First-principles data

r²SCANh predicts that RbCu2S3 (space group Cmcm) has a ρ of 3.90 g/cm3 and an energy relative to competing phases of 27 meV atom⁻¹.
r²SCAN+rVV10 gives CdInSbTe (space group Pmn21) a ρ of 5.71 g/cm3, an energy relative to competing phases of 15 meV atom⁻¹ and a crystal binding energy relative to isolated atoms of 2.66 eV/atom.